Calculated properties

- Sr₃Ag₂Ge₄ in #12: r2SCAN second-order elastic constant C46 -5.3 GPa
- Ti5NbC3 in C2/m: r2SCAN second-order elastic constant C44 99.0 GPa, second-order elastic constant C55 147 GPa, second-order elastic constant C66 94.9 GPa, second-order elastic constant C15 -8.5 GPa, second-order elastic constant C25 11.3 GPa, second-order elastic constant C35 -0.7 GPa
- AgCu2O4 in P-1: r2SCAN second-order elastic constant C24 19.6 GPa, second-order elastic constant C25 8.0 GPa, second-order elastic constant C26 -66.2 GPa, second-order elastic constant C34 44.6 GPa, second-order elastic constant C35 16.4 GPa, second-order elastic constant C36 -12.3 GPa
- Ba₃SrLa₂Te₆ in #12: r²SCAN+rVV10 second-order elastic constant C44 36.4 GPa, second-order elastic constant C55 36.3 GPa, second-order elastic constant C66 24.4 GPa, second-order elastic constant C15 -16.3 GPa, second-order elastic constant C25 16.3 GPa, second-order elastic constant C35 0.0 GPa
- Zn₂V₄O₉ in #2: r²SCAN+U second-order elastic constant C24 -7.2 GPa, second-order elastic constant C25 -3.7 GPa, second-order elastic constant C26 3.2 GPa, second-order elastic constant C34 1.0 GPa, second-order elastic constant C35 -8.1 GPa, second-order elastic constant C36 1.9 GPa
- Sc₂Co₃Cu in #166: r2SCAN second-order elastic constant C11 243 GPa, second-order elastic constant C12 110 GPa, second-order elastic constant C13 69.4 GPa, second-order elastic constant C33 197 GPa, second-order elastic constant C44 38.5 GPa, second-order elastic constant C14 13.7 GPa
- SrZnF₄ in #14: r2SCAN second-order elastic constant C46 -15.2 GPa
- LaNiGa2 in Cmcm: r2SCAN second-order elastic constant C44 36.9 GPa, second-order elastic constant C55 72.2 GPa, second-order elastic constant C66 21.2 GPa